We ran PBEsol on r2SCAN+rVV10 geometries on a substrate-free Hf0.5Zr0.5O2 film with a thickness of 6 cation layers, cut parallel to the (001) plane of the polar Pca21 crystal (c-axis polar, Hf and Zr planes alternating, (1×2) cell, 2 OH⁻ adsorbed at the positive polar face and 2 H⁺ at the negative polar face, 2 Ga substituted for Hf and 1 O vacancy in each 53 Å² cell, dopants in the first cation layer of the negative polar face) (remark: not checked against measurements; includes a lasting rearrangement of the host) and found that its doping energy per Ga atom, β-Ga2O3 source and m-HfO2 sink is -0.131 eV per Ga.
When an unsupported (110) slab of rutile TiO2 (space group P42/mnm) containing 6 cation layers (2×1 in-plane supercell, bare slab, 2 Ga replacing Ti plus 1 O vacancy in a 38 Å² cell, dopants in the film's middle layers) is calculated with r2SCAN+rVV10 (remark: not checked against measurements), the solution energy (taking up β-Ga2O3 and giving off rutile TiO2) is 0.929 eV per Ga and the absolute change in vacuum-level offset upon doping is 0.37 eV.